DFT results

With PBEsol, we obtain for Y3ScO6 (space group R3) (+1.6% uniaxial strain along [0001]) a strain energy of 1.523 meV/atom and a uniaxial stress (+ tensile, − compressive) of 2.273 GPa.

With PET-OMat-S (machine-learned potential), we obtain for HoAl2 (space group Fd-3m) (+3.6% uniaxial strain along [001], other dimensions held) (remark: not the ground state) a strain energy of 12.48 meV/atom and a uniaxial stress (+ tensile, − compressive) of 5.279 GPa.

Calculations on SrPd4O8 (space group R-3m) ((0001) biaxial strain, ε_∥ = +3%, ε_⊥ = 0) with PET-MAD-S 1.6 (machine-learned potential) yield a strain energy of 22.23 meV/atom and a half-trace of the in-plane stress tensor (compression negative) of 7.450 GPa.

Calculations on TaNbMo8 (space group P4/m) (biaxially strained by +1% in the (100) plane) with CHGNet 0.3.0 (machine-learned potential) yield a strain energy of 1.767 meV/atom and a half-trace of the in-plane stress tensor (compression negative) of 1.737 GPa.

Calculations on Mg2ZrPbO6 (space group R3) (biaxially strained by +3% in the (0001) plane) with PBEsol yield a strain energy of 18.67 meV/atom and a half-trace of the in-plane stress tensor (compression negative) of 8.484 GPa.

Calculations on dihafnium sulfide (Hf2S) (space group P6_3/mmc) (ε_[1-100] = -2.4%, uniaxial) with r2SCAN yield a strain energy of 6.038 meV/atom and a uniaxial stress (+ tensile, − compressive) of -4.085 GPa.

Calculations on stannite-type Cu2HgSiTe4 (ε_[100] = -2%, uniaxial) with r2SCAN yield a strain energy of 1.494 meV/atom and a uniaxial stress (+ tensile, − compressive) of -0.819 GPa.

Calculations on Hf2Ge (space group I4/mcm) ((110) biaxial strain, ε_∥ = +1.6%, ε_⊥ = 0) with r2SCAN yield a strain energy of 10.04 meV/atom and a half-trace of the in-plane stress tensor (compression negative) of 5.043 GPa.

With PET-OMat-S (machine-learned potential), we obtain for α-tellurium dioxide (biaxially strained by +1% in the (001) plane) a strain energy of 0.632 meV/atom and a half-trace of the in-plane stress tensor (compression negative) of 0.630 GPa.

Calculations on Nb4Ga3 (space group P6/mmm) (+1% uniaxial strain along [1-100], other dimensions held) with PET-OMAD-S (machine-learned potential) yield a strain energy of 1.116 meV/atom and a uniaxial stress (+ tensile, − compressive) of 2.237 GPa.

Calculations on LaLuO3 (space group P3m1) (+1.5% uniaxial strain along [11-20], other dimensions held) with PBEsol yield a strain energy of 1.949 meV/atom and a uniaxial stress (+ tensile, − compressive) of 3.260 GPa.

Calculations on NaScS2 (space group R-3m) (ε_[11-20] = +3%, uniaxial) with PBEsol yield a strain energy of 5.293 meV/atom and a uniaxial stress (+ tensile, − compressive) of 2.960 GPa.

With EAM (force field), we obtain for Fe5PtPdNi (space group Amm2) (+1% biaxial strain in the (001) plane) a strain energy of 0.520 meV/atom and a half-trace of the in-plane stress tensor (compression negative) of 0.601 GPa.

Calculations on chalcopyrite cadmium tin arsenide (biaxially strained by -1.5% in the (001) plane) with PET-OMat-S (machine-learned potential) yield a strain energy of 2.043 meV/atom and a half-trace of the in-plane stress tensor (compression negative) of -0.774 GPa.

Calculations on VNi7 (space group Fm-3m) ((001) biaxial strain, ε_∥ = +3%, ε_⊥ = 0) with MEAM (force field) yield a strain energy of 24.49 meV/atom and a half-trace of the in-plane stress tensor (compression negative) of 10.66 GPa.

With PET-OMAD-S (machine-learned potential), we obtain for TaVSi2As2 (space group P4mm) (+3.6% biaxial strain in the (110) plane) a strain energy of 41.65 meV/atom and a half-trace of the in-plane stress tensor (compression negative) of 11.43 GPa.

With MACE-MPA-0 (machine-learned potential), we obtain for Rh5Ge (space group C2/m) (biaxially strained by -3% in the (001) plane) a strain energy of 42.81 meV/atom and a half-trace of the in-plane stress tensor (compression negative) of -17.79 GPa.

With EAM (force field), we obtain for Ti4CoNiAl5 (space group Pm) (-2% biaxial strain in the (010) plane) (remark: doubtful: it relaxed to a cell whose proportions differ from the given one's by over 8%) a strain energy of 5.071 meV/atom and a half-trace of the in-plane stress tensor (compression negative) of -2.539 GPa.

Calculations on Cu3AgGa2Al2Te8 (space group C2) ((001) biaxial strain, ε_∥ = +1.6%, ε_⊥ = 0) with SevenNet-l3i5 (machine-learned potential) yield a strain energy of 4.600 meV/atom and a half-trace of the in-plane stress tensor (compression negative) of 1.535 GPa.

With r2SCAN, we obtain for In2F3 (space group C2/m) (biaxially strained by +1.5% in the (001) plane) a strain energy of 1.153 meV/atom and a half-trace of the in-plane stress tensor (compression negative) of 0.925 GPa.

With MACE-MPA-0 (machine-learned potential), we obtain for Cr2Mn3Al (space group P4/mmm) (biaxially strained by -0.75% in the (100) plane) a strain energy of 1.348 meV/atom and a half-trace of the in-plane stress tensor (compression negative) of -2.464 GPa.

With PET-MAD-S 1.6 (machine-learned potential), we obtain for calcium orthostannate (Ca2SnO4) (space group Pbam) (biaxially strained by +1.5% in the (001) plane) a strain energy of 4.483 meV/atom and a half-trace of the in-plane stress tensor (compression negative) of 3.657 GPa.

Calculations on ZnGaAsS (space group R3m) (+0.8% biaxial strain in the (0001) plane) with PET-MAD-S 1.6 (machine-learned potential) yield a strain energy of 1.198 meV/atom and a half-trace of the in-plane stress tensor (compression negative) of 1.129 GPa.

With CHGNet 0.3.0 (machine-learned potential), we obtain for V3As2 (space group P4/m) (-1.5% biaxial strain in the (110) plane) a strain energy of 1.796 meV/atom and a half-trace of the in-plane stress tensor (compression negative) of -1.277 GPa.

With SevenNet-l3i5 (machine-learned potential), we obtain for CoNi3Si8 (space group Cmmm) ((010) biaxial strain, ε_∥ = +2.25%, ε_⊥ = 0) a strain energy of 12.66 meV/atom and a half-trace of the in-plane stress tensor (compression negative) of 6.303 GPa.

With PET-OMat-S (machine-learned potential), we obtain for InGaB4As6 (space group Cm) (-3% strain along the [001] axis, no transverse cell relaxation) a strain energy of 9.691 meV/atom and a uniaxial stress (+ tensile, − compressive) of -6.077 GPa.

With vdW-DF3-opt2, we obtain for gray arsenic (space group R-3m) (ε_[1-100] = +2%, uniaxial) a strain energy of 2.213 meV/atom and a uniaxial stress (+ tensile, − compressive) of 1.672 GPa.

Calculations on MgPb3Sn2Se6 (space group P3m1) (ε_[11-20] = -2%, uniaxial) with r2SCAN yield a strain energy of 2.047 meV/atom and a uniaxial stress (+ tensile, − compressive) of -1.213 GPa.

Calculations on Ti4AuC2As (space group P-6m2) (+4.5% strain along the [11-20] axis, no transverse cell relaxation) with PET-OMat-S (machine-learned potential) yield a strain energy of 18.59 meV/atom and a uniaxial stress (+ tensile, − compressive) of 9.458 GPa.

Calculations on In3Ga2As3Sb2 (space group I-4m2) (ε_[100] = -0.8%, uniaxial) with PBEsol yield a strain energy of 0.431 meV/atom and a uniaxial stress (+ tensile, − compressive) of -0.589 GPa.

With GFN1-xTB (tight binding), we obtain for Al5B2P2As5 (space group R3m) (biaxially strained by +2% in the (0001) plane) a strain energy of 7.425 meV/atom and a half-trace of the in-plane stress tensor (compression negative) of 3.009 GPa.

Calculations on Pb6SSe4Te (space group P3m1) (biaxially strained by -1.2% in the (0001) plane) with SevenNet-0 (machine-learned potential) yield a strain energy of 1.327 meV/atom and a half-trace of the in-plane stress tensor (compression negative) of -0.588 GPa.